At the DFT-PBEsol level, NbRuIrCo (Pmmm, orthorhombic) shows an incompressibility of 300 GPa. At the PET-MAD-S 1.6 (machine-learned potential) level, Ra2Fe4AsP3 (Amm2) shows an incompressibility of 76 GPa. According to PET-OMAD-S (machine-learned potential), CdZn2HgSeTe3 (Cm) has an incompressibility of 46 GPa. At the PET-OMAD-S (machine-learned potential) level, Sc3GaN4 (Pmmm, orthorhombic) shows an incompressibility of 200 GPa. According to DFT-r2SCAN, Pd5Pt (P4/mmm) has an incompressibility of 198 GPa. At the rigid-ion Morse (force field) level, Ba2SrNiO4 (C2/c, monoclinic) (remark: doubtful: it relaxed to a cell whose proportions differ from the given one's by over 8%) shows an incompressibility of 62 GPa. According to DFT-PBEsol, CaRhAl (P-62m, hexagonal) has an incompressibility of 91 GPa. At the PET-OMAD-S (machine-learned potential) level, InGa2Al2As5 (I-4m2, tetragonal) shows an incompressibility of 63 GPa. At the BEEF-vdW level, BeMgSn2As4 (I-42m, tetragonal) shows an incompressibility of 52 GPa. According to rVV10, Ag2HOCl (P4mm) has an incompressibility of 42 GPa. At the DFT-HSE06 level, TiCu3 (Fm-3m, cubic) shows an incompressibility of 140 GPa. At the DFT-PBEsol level, Cs4Ag2TaNbSe8 (F222) shows an incompressibility of 16 GPa.